Simulation summary

crystal; functional; remark; jump rate per path over the step edge to the lower terrace at 25 °C [s⁻¹]; jump rate per path over the step edge to the lower terrace at 100 °C [s⁻¹]; jump rate per path over the step edge to the lower terrace at 250 °C [s⁻¹]; jump rate per path over the step edge to the lower terrace at 400 °C [s⁻¹]
isolated Cu adatom at an Mg-alloyed B-type step edge on Cu(111) (Mg in alternate edge sites); transition-state theory on PBEsol with r2SCAN+rVV10's prefactor; "the same calculation in r2SCAN+rVV10 missed its lab check on barriers; the adatom is metastable, as it's lower once it enters or rearranges the surface; the added element's arrangement is assumed"; 14; 3100; 1.5e+06; 4.6e+07